Simulation summary

Crystal	Symmetry	Theory	Volume [Å³ per atom]
V$_2$InC	P6$_3$/mmc, no. 194	PW91	13.5